LaPtAuGa2 (P4/nmm) by PBEsol (remark: doubtful) => DOS within ~0.2 eV of E_F 0.534 states/eV per atom
Mg3CdAsSe2I (P1) by PBEsol (remark: doubtful) => hole conductivity effective mass (directional harmonic mean) 0.486 mₑ
Fe2Co2Ni (I4mm) by EAM (force field) => bulk elastic modulus 150 GPa
Ti2In5 (P4/mbm), Nb substituting for Ti, 1 in every 8 substituted by BLYP => DOS within ~0.4 eV of E_F 0.642 states/eV per atom
Cd3HgZn4S8 (Pm), In substituting for Cd (site 3 of 3), 1 in every 6 substituted by HSE06 (remark: doubtful: it includes the strain energy of another functional's geometry) => ΔE_sub 1.1 eV
CrGa2AlO6 (R3), Ni substituting for Cr, 1 in every 4 substituted by HSE06 => computed max. energy gap near E_F 2.671 eV, computed energy gap between occupied and unoccupied states 0.619 eV, net spin magnetisation per cell 10 μB, maximum local spin moment 2.853 μB
perovskite ScCrO3, neutral O-site vacancy (site 2 of 2), 40-atom simulation cell by r2SCAN+rVV10 (remark: not the ground state) => computed max. energy gap near E_F 0.882 eV, computed energy gap between occupied and unoccupied states 0.882 eV
(101) Sc3Pt2In surface (P4/mmm), 9.4 Å thick film by HSE06 (remark: doubtful: it includes the strain energy of another functional's geometry) => surface energy 1.5 J m-2